First-principles data

* Mg₃Ir₂PtIn₃ (101̄0) [#189], 19.7 Å film: PET-OMat-S (machine-learned potential) γ_surf 1.0 J/m^2
* scandium tantalate (ScTaO₄) [#31], (100) face, 3.9 Å film: HISS+SOC (remark: doubtful: it includes the strain energy of another functional's geometry) γ_surf 0.5 J/m^2